Computed values

At the RPBE//r²SCAN+rVV10 level, the reaction SiCl3* → SiCl2* + Cl* (decomposition of an adsorbed fragment; the group's Cl moves to a surface Si atom that is two bonds from its site, and its Si atom bonds to a surface Si atom that is bonded to its site) at two neighbouring rebonded atoms at a step's foot (Si-SiCl3 and Si-Cl) on rebonded SB step model of otherwise clean Si(001)-(2 × 1) (4.73 nm² cell) (remark: not checked against measurements; a bare dimer is flat rather than buckled in some state; its electronic state is in doubt; the steps were kept buckled, though a level form with spins is lower in some methods) shows a reaction energy of -0.39 eV and a reaction energy (to the product, at the best site found) of -0.62 eV.

At the HISS + one-dimensional multiphonon theory with HSE06 coupling level, a C_Si-Cl_C pair in 4H-silicon carbide (P6_3mc) (on the hexagonal site of C and the quasi-cubic site of Si, net spin 0 μB at charge +3 and 1 μB at charge +2, in a metastable form at charge +2) (remark: the repulsion is overstated; such values missed their lab check badly, and real capture can be far faster) shows a direct multiphonon capture cross-section at 300 K (hole capture at charge +2) of 1.5e-22 cm².

At the r²SCAN+rVV10 level, an N atom (bonded to 2 C and Mo) of intact adsorbed Mo(NtBu)2(NMe2)2 on a-Al2O3 with OH coverage of 7.2 nm⁻² (coverage 0.45 per nm²) (remark: one small patch, and a learned potential made the glass; the surface is metastable, as it has a lower form; at best metastable, as a reacted form is lower; a bond of the surface opens) shows a shortest bond length N-C of 1.45 Å, a longest bond length N-C of 1.46 Å, a bond length N-Mo of 1.94 Å and a height above the adsorbate-free surface's top heavy atom of 0.3 Å.

According to DD-RSH-CAM, Cd_Ga in gallium antimonide (GaSb) has a distance from the Cd atom to its nearest neighbour, Sb (charge 0) of 2.72 Å and a displacement of the Cd atom from the lattice site (charge 0) of 0.00 Å.

At the LAK on r²SCAN geometries level, an In atom (bonded to 5 O at 2.08 to 2.24 Å) in non-crystalline In-Zn oxide of metal composition In:Zn = 2:1 (defect-free, quenched sample 4) (remark: such values missed their lab check, which had only other elements; a learned potential made the glass) shows a quadrupole coupling C_Q of ¹¹⁵In of 321 MHz.

At the HSE06 level, a Ge atom (bonded to 3 Si at 2.38 to 2.39 Å; 2.3 Å from the defect's centre; 7.3 Å into the Si0.75Ge0.25 from the Si0.75Ge0.25/SiO2 interface at the channel's lower face) at a Si vacancy (charge 0; spin moment 2 μB; 7.3 Å into the Si0.75Ge0.25 from the Si0.75Ge0.25/SiO2 interface at the channel's upper face) in a stack of Si0.75Ge0.25(001) channel strained to Si with HfO2/SiO2 as gate dielectric (remark: one small model of the interface; the alloy is an ordered stand-in) shows an intrinsic-atomic-orbital (IAO) charge of Ge (ground state) of -0.12 e.

At the PBEsol ΔSCF on r²SCAN+rVV10 geometries level, a C atom (in C6O5W; bonded to O and W; C-O 1.18 Å, C-W 1.99 Å; one of 3 alike) of reacted W(CO)6 (split into C6O5W (on Si and Ti) and O (on Si and Ti)) on bare C54-TiSi2(001) (coverage 0.64 per nm²) (remark: its lab check passed, but had no case like this; the thin slab distorts; the surface is metastable, as it has a lower form; other products may be lower) shows a core-level C 1s binding energy (from the Fermi level, calibrated to one measured line) of 286.03 eV.

At the rev-vdW-DF2 level, H transfer to the surface (Si3H8* → SiH3SiHSiH3* + H*) on the Si-terminated Mo3Si(110) slab with a preadsorbed F layer of 14.8 atoms nm⁻² (1.35 nm² cell) (remark: not checked against measurements; the surface itself rearranges; the layer rearranges into a lower form than its reference; it may split as it lands; may include a further rebuilding of the surface) shows a reaction energy (each species adsorbed separately) of 0.10 eV.

At the RPBE ΔSCF on r²SCAN+rVV10 geometries level, a Co atom (bonded to 3 C and N, and to 3 Mo of the surface) of intact adsorbed Co(CO)3(NO) on clean Mo(110) surface (coverage 0.89 per nm²) (remark: not checked against measurements; less sure for a transition metal in a compound) shows a core-level Co 2p3/2 binding-energy shift (relative to Co bonded to N and 3 C in gaseous Co(CO)3(NO), after adding the adsorbate-free surface's work function) of -3.87 eV.

At the r²SCAN with semicore states level, an O atom (bonded to 1 In, 1 Ga and 1 Zn at 1.82 to 2.07 Å) (the lower in coupling of 2 such) in non-crystalline InGaZnO4 formed by cooling at 3 kelvin per picosecond (defect-free, quenched sample 6) (remark: such values missed their lab check; a learned potential made the glass) shows a quadrupole coupling C_Q of ¹⁷O of 4.72 MHz.

At the ωB97M-V//ωB97X-D3(BJ) level, the gas-phase dissociation Y(allyl)3⁺ → Y(allyl)2 + allyl⁺ (remark: not checked against measurements) shows a dissociation energy at 0 K of 4.16 eV.

At the PBEsol on r²SCAN+rVV10 geometries level, an isolated slab with 6 metal-atom layers built from bulk P21/c Hf0.5Zr0.5O2 in the (111) orientation (Hf and Zr in alternate planes, bare, doped with 2 Gd for Hf and 1 O vacancy per 49 Å² cell, dopants in the second cation layer) (remark: the same calculation in r2SCAN+rVV10 missed its lab check) shows a segregation energy from the film's middle (negative if favorable) of -0.584 eV per Gd.